NbMoN [P4/nmm], (100) surface, 10.8 Å film by HISS (remark: doubtful: it includes the strain energy of another functional's geometry) → surface energy 3.54 J m⁻²
ZrTa2WC4 [#160], (11-20) surface plane, 6.3-Å-thick slab by MACE-MPA-0 (machine-learned potential) → surface energy 2.58 J m⁻²
Ga2PAs [P21/m], (010) surface, 17.6 Å film by r2SCAN+SOC (remark: doubtful: it includes the strain energy of another functional's geometry) → surface energy 0.84 J m⁻²
IrAl2 [#63], (001) surface plane, 7.1-Å-thick slab by GGA-PBEsol → surface energy 1.90 J m⁻²
Cd3Zn2S2Se3 [#160], (11-20) surface plane, 4.1-Å-thick slab by GGA-PBEsol → surface energy 0.29 J m⁻²
Sc6RuCo [#139], (100) surface plane, 11.1-Å-thick slab by MACE-MPA-0 (machine-learned potential) → surface energy 1.15 J m⁻²
tetragonal V5Si3, (101) surface plane, 8.4-Å-thick slab by r2SCAN meta-GGA → surface energy 2.45 J m⁻²
Cd5STe4 [#119], (100) surface plane, 6.8-Å-thick slab by r2SCAN meta-GGA → surface energy 0.31 J m⁻²
YRuSb2 [P4/nmm], (100) surface, 13.0 Å film by HSE12s (remark: doubtful: it includes the strain energy of another functional's geometry) → surface energy 1.18 J m⁻²
VGaO3 [Cmcm], (010) surface, 12.1 Å film by PET-OMat-S (machine-learned potential) (remark: not the ground state) → surface energy 0.77 J m⁻²
ScNbP [#62], (010) surface plane, 7.1-Å-thick slab by HSE06 hybrid DFT (remark: doubtful: it includes the strain energy of another functional's geometry) → surface energy 2.23 J m⁻²
Zr2Co2Sn [#127], (100) surface plane, 10.6-Å-thick slab by SOGGA (remark: doubtful: it includes the strain energy of another functional's geometry) → surface energy 2.04 J m⁻²
antifluorite Rb2O, (110) surface plane, 4.7-Å-thick slab by GGA-PBEsol → surface energy 0.21 J m⁻²
Sc2Pd2Ge [#15], (100) surface plane, 8.5-Å-thick slab by HSE06 hybrid DFT (remark: doubtful: it includes the strain energy of another functional's geometry) → surface energy 1.54 J m⁻²
Mo2Ru4CuAl [#166], (11-20) surface plane, 6.4-Å-thick slab by SevenNet-l3i5 (machine-learned potential) → surface energy 2.21 J m⁻²
AuSb [Fm-3m], (110) surface, 10.0 Å film by PET-MAD-S 1.6 (machine-learned potential) → surface energy 0.58 J m⁻²
Mg8ScPt6 [#148], (10-11) surface plane, 12.3-Å-thick slab by r2SCAN+SOC (remark: doubtful: it includes the strain energy of another functional's geometry) → surface energy 1.29 J m⁻²
YTaIr2Sb2 [Pmn21], (110) surface, 12.0 Å film by DFT-LDA (remark: doubtful: it includes the strain energy of another functional's geometry) → surface energy 2.18 J m⁻²
Y5Bi4S [#87], (110) surface plane, 6.8-Å-thick slab by HSE06 hybrid DFT (remark: doubtful: it includes the strain energy of another functional's geometry) → surface energy 0.82 J m⁻²
Sc4IrNi2 [R-3m], (0001) surface, 7.2 Å film by DFT-LDA (remark: doubtful: it includes the strain energy of another functional's geometry) → surface energy 1.18 J m⁻²
PbSnSTe [#11], (010) surface plane, 4.3-Å-thick slab by DFT-LDA (remark: doubtful: it includes the strain energy of another functional's geometry) → surface energy 0.30 J m⁻²
CsKO [#12], (001) surface plane, 20.3-Å-thick slab by DFT-LDA (remark: doubtful: it includes the strain energy of another functional's geometry) → surface energy 0.30 J m⁻²
PtAuSn4 [P4/mmm], (101) surface, 3.8 Å film by N12 (remark: doubtful: it includes the strain energy of another functional's geometry) → surface energy 0.47 J m⁻²
BaCaCdPAs [#36], (110) surface plane, 12.7-Å-thick slab by SCAN (remark: doubtful: it includes the strain energy of another functional's geometry) → surface energy 0.91 J m⁻²
VO2 [Cmcm], (110) surface, 14.0 Å film by HSE06 hybrid DFT (remark: doubtful: it includes the strain energy of another functional's geometry) → surface energy 1.15 J m⁻²
CaNbBi2O8 [#65], (100) surface plane, 10.4-Å-thick slab by GGA-PBEsol → surface energy 0.66 J m⁻²
Ta2Sn [I4/mmm], (100) surface, 8.8 Å film by PET-OMAD-S (machine-learned potential) → surface energy 2.26 J m⁻²
Na2CdSTe [P3m1], (11-20) surface, 4.6 Å film by r2SCAN meta-GGA → surface energy 0.31 J m⁻²
MgZnIn [#187], (11-20) surface plane, 13.9-Å-thick slab by GGA-PBEsol → surface energy 0.69 J m⁻²
Hg2Zn3SeTe4 [#160], (11-20) surface plane, 6.5-Å-thick slab by r2SCAN meta-GGA → surface energy 0.26 J m⁻²
PdNi2 [#164], (10-10) surface plane, 6.7-Å-thick slab by HSE06 hybrid DFT (remark: doubtful: it includes the strain energy of another functional's geometry) → surface energy 1.50 J m⁻²
Ba2MgBi2 [Cmc21], (110) surface, 4.8 Å film by GGA-PBEsol → surface energy 0.54 J m⁻²